Crystal  Symmetry  Case  Method  Remark  Result
scheelite-type NaReO4  -  (101) face, film 9.8 angstroms in thickness  r²SCAN  -  surface energy 0.23 J/m2
Sr2Rh3Sb4  Fmmm  (001) surface, 13.3 Å film  HSE  doubtful: it includes the strain energy of another functional's geometry  surface energy 0.21 J/m2
CrFe2PtPd2  C2/m  -  r²SCAN  -  net magnetization 1.70 μB/atom
RaCdSbF  P4/nmm  neutral Cd-on-Sb antisite, 32-atom cell, from the pure elements  BEEF-vdW  doubtful: it includes the strain energy of another functional's geometry  defect formation energy 1.44 eV